Simulation summary

compound	space group	system	theory	effective mass of electrons [m_0]
cubic spinel ZnGa2O4	-	-	r2SCAN+rVV10	0.27
CuAlTeSe	Cc	-	r2SCAN+rVV10	0.15
ZnBeGe2N4	Pc	-	HSE06 with spin-orbit coupling where it matters, over all directions	0.29
LuInO3	Ibca	carriers: electrons	HSE06 with spin-orbit coupling where it matters, over all directions	0.33